Q: What does r²SCAN give for a (100) slab of Mg3Co2Ga7 (space group C2/c) (no spin)?
A: The work function is 4.03 eV.

Q: What does r²SCAN give for a (11-23) slab of Hf2W3Ru (space group R-3m)?
A: The work function is 4.08 eV.

Task: estimate the r²SCAN result for the (114) surface of CaRh2Ga2 (space group I4/mmm).
Answer: work function 3.43 eV

Q: What does r²SCAN give for a (20-1) slab of Ba3AgPb3 (space group C2/m)?
A: The work function is 2.36 eV.

Q: What does r²SCAN+rVV10 give for a (010) slab of CrB-type YSi?
A: The work function is 2.48 eV.

Q: What does r²SCAN give for a (001) slab of TaW2Au (space group P4/nmm)?
A: The work function is 5.00 eV.

Q: What does r²SCAN give for a (21-31) slab of Hf2W3Al (space group R-3m)?
A: The work function is 3.63 eV.

Q: What does r²SCAN give for a (0001) slab of Hf6Ta3Sn4C6 (space group P6_3/mmc)?
A: The work function is 5.06 eV.

Task: estimate the r²SCAN result for a (0001) slab of Hf3C2As2 (space group P-3m1).
Answer: work function 5.21 eV

Task: estimate the r²SCAN result for a (114) slab of CuAu7 (space group I4/mmm).
Answer: work function 5.14 eV

Q: What does r²SCAN give for a (010) slab of Ti2VN3 (space group Pnma)?
A: The work function is 2.93 eV.

Task: estimate the r²SCAN result for a (011) slab of NbCu2Au15In2 (space group C2/m).
Answer: work function 4.54 eV